amorphous B0.68N0.05H0.27 (1.881 g/cc) / r2SCAN+rVV10 (remark: a learned potential made the glass; the alloy has partly unmixed) / mean Born effective charge (BEC) on boron atoms 0.19 e / mean Born effective charge (BEC) on hydrogen atoms -0.14 e / mean Born effective charge (BEC) on nitrogen atoms -1.79 e
amorphous Ga0.1Ge0.3Se0.6 / r2SCAN+rVV10 (remark: a learned potential made the glass) / mean Born effective charge (BEC) on gallium atoms 2.47 e / mean Born effective charge (BEC) on germanium atoms 2.35 e / mean Born effective charge (BEC) on selenium atoms -1.59 e
amorphous In2O3-SnO2-Ga2O3-Al2O3 (38.4 mol% In2O3, 14.4 mol% Ga2O3 and 7.2 mol% Al2O3, balance SnO2) / r2SCAN+rVV10 (remark: a learned potential made the glass) / mean Born effective charge (BEC) on aluminum atoms 2.88 e / mean Born effective charge (BEC) on gallium atoms 2.96 e / mean Born effective charge (BEC) on indium atoms 3.28 e / mean Born effective charge (BEC) on oxygen atoms -2.07 e / mean Born effective charge (BEC) on tin atoms 4.02 e
amorphous Ge26Se57S17 / r2SCAN+rVV10 (remark: a learned potential made the glass) / mean Born effective charge (BEC) on germanium atoms 2.44 e / mean Born effective charge (BEC) on sulfur atoms -1.22 e / mean Born effective charge (BEC) on selenium atoms -0.73 e
amorphous In70Zn20Sn10 oxide / r2SCAN+rVV10 (remark: a learned potential made the glass) / mean Born effective charge (BEC) on indium atoms 3.24 e / mean Born effective charge (BEC) on oxygen atoms -2.13 e / mean Born effective charge (BEC) on tin atoms 3.95 e / mean Born effective charge (BEC) on zinc atoms 2.14 e
amorphous (In2O3)0.312(Ga2O3)0.312(ZnO)0.375 / r2SCAN+rVV10 (remark: a learned potential made the glass) / mean Born effective charge (BEC) on gallium atoms 2.91 e / mean Born effective charge (BEC) on indium atoms 3.22 e / mean Born effective charge (BEC) on oxygen atoms -2.07 e / mean Born effective charge (BEC) on zinc atoms 2.15 e
amorphous Ta2O5-doped HfO2 (21.2 mol% Ta2O5) / r2SCAN+rVV10 (remark: a learned potential made the glass) / mean Born effective charge (BEC) on hafnium atoms 5.16 e / mean Born effective charge (BEC) on oxygen atoms -2.49 e / mean Born effective charge (BEC) on tantalum atoms 5.91 e
amorphous SiO2-B2O3 (31.6 mol% B2O3, balance SiO2) / r2SCAN+rVV10 (remark: a learned potential made the glass; the cells have voids) / mean Born effective charge (BEC) on boron atoms 2.18 e / mean Born effective charge (BEC) on oxygen atoms -1.55 e / mean Born effective charge (BEC) on silicon atoms 3.21 e
amorphous Al2O3-doped ZrO2 (24.2 mol% Al2O3) / r2SCAN+rVV10 (remark: a learned potential made the glass) / mean Born effective charge (BEC) on aluminum atoms 3.01 e / mean Born effective charge (BEC) on oxygen atoms -2.33 e / mean Born effective charge (BEC) on zirconium atoms 4.99 e
amorphous La73Hf27 oxide / r2SCAN+rVV10 (remark: a learned potential made the glass) / mean Born effective charge (BEC) on hafnium atoms 4.68 e / mean Born effective charge (BEC) on lanthanum atoms 4.10 e / mean Born effective charge (BEC) on oxygen atoms -2.60 e
amorphous Te43As30S16Ge11 / r2SCAN+rVV10 (remark: a learned potential made the glass) / mean Born effective charge (BEC) on arsenic atoms 0.82 e / mean Born effective charge (BEC) on germanium atoms 2.44 e / mean Born effective charge (BEC) on sulfur atoms -1.84 e / mean Born effective charge (BEC) on tellurium atoms -0.51 e
amorphous As49Te30Se21 / r2SCAN+rVV10 (remark: a learned potential made the glass) / mean Born effective charge (BEC) on arsenic atoms 0.90 e / mean Born effective charge (BEC) on selenium atoms -1.44 e / mean Born effective charge (BEC) on tellurium atoms -0.50 e